First-principles data

* HfO2 (Pca21), C on O's site next to Sr on Hf's site, charge +1, at a 3-fold site of O, C1 symmetry: RPBE at r2SCAN's lattice average C–O bond length over 2 bonds to the defect C 1.407 Å
* monoclinic ZrO2, Y_Zr-C_O pair, q = +2, 3-coordinate O site, point group C1: PBEsol at r2SCAN's lattice average C–O bond length over 2 bonds to the defect C 1.385 Å